DFT results

C on Si's site near the interface of nitrided SiO2 on the polar faces of 4H-SiC, SiO2/C-face 4H-SiC(000-1) after nitridation, within the amorphous SiO2 layer 1.9 Å from interface 2, bonded neighbors of the site: 4 O by TASK (remark: one site in one model; one charge is only metastable; the same calculation in HSE06 missed its lab check) => Et − Ev (+2/+1), 4H-SiC -0.08 eV
reaction Ni(Cp)* → Ni(cyclo[CCHCHCHCH])* + H* on Al/Ni-terminated NiAl(110) precovered with 3.2 I per nm², supercell area of 0.94 nm² by harmonic transition-state theory on RPBE//rev-vdW-DF2 (remark: an adsorbate's ring lies on the surface, and has nearly left its metal; the barrier may be too high, as the path starts above the reactants' lowest state) => log10 of the reverse rate coefficient in s⁻¹ per surface site at 300 °C, for unit coverages of the reacting species 7.3
GaAs, substitutional Pt impurity at the Ga site, charge -2, spin 1/2, about Cs symmetry, nucleus: As with 1 Pt at 2.42 Å and 3 Ga at 2.43 to 2.44 Å, 2.42 Å from the atom with the most spin by hybrid DFT (HSE06) => N↑ − N↓ in the atom's Voronoi cell 0.164 electrons, s-orbital spin population in the atom's PAW sphere 0.020 electrons, PAW-sphere p spin population of the atom 0.068 electrons, atomic d spin population ρd (PAW sphere) 0.001 electrons
rhodium (100) surface with adsorbed NO, supercell area of 1.16 nm² by RPBE//rev-vdW-DF2 (remark: at best metastable in rev-vdW-DF2; a forced packing, past saturation) => integral adsorption energy per adsorbate at 15.5 nm⁻² (negative if bound) -1.00 eV
4H-SiC [P6_3mc], substitutional N impurity at the C site complexed with a substitutional Mg impurity at the Si site, 4H polytype, charge 0, spin 1/2, on the hexagonal site of C and the quasi-cubic site of Si, about C1 symmetry, nucleus: Mg with 3 C at 2.06 to 2.18 Å and 1 N at 2.07 Å, part of the defect, 2.18 Å from the atom with the most spin by PBEsol on HSE06 geometries => ²⁵Mg quadrupolar coupling constant CQ 9.18 MHz, N↑ − N↓ in the atom's Voronoi cell 0.044 electrons
*CHCHCHCC + *O → *CCHCHCC + *OH on Ir(100) by harmonic transition-state theory on optB88-vdW//rev-vdW-DF2 (remark: the same calculation in rev-vdW-DF2 missed its lab check on barriers; a lower minimum lies just before the saddle) => log10 of the forward rate coefficient in s⁻¹ per surface site at 200 °C, for unit coverages of the reactants 7.9, log10 of the forward rate coefficient in s⁻¹ per surface site at 300 °C, for unit coverages of the reactants 8.7, log10 of the forward rate coefficient in s⁻¹ per surface site at 400 °C, for unit coverages of the reactants 9.4
amorphous Ga-Zn oxide (Ga:Zn = 5:1), O atom (bonded to 3 Ga and 1 Zn at 1.86 to 2.43 Å), defect-free, quenched sample 5 by HSE06 on r²SCAN geometries (remark: such values missed their lab check; a learned potential made the glass) => C_Q(¹⁷O) 2.25 MHz
Cu2Al3 [P-3m1], freestanding 0.43-nm-diameter nanowire oriented along the [0001] direction, 5 atoms per unit cell, composition Al3Cu2 by PBEsol on rescaled r²SCAN geometries => N(EF) 0.666 states/(eV atom)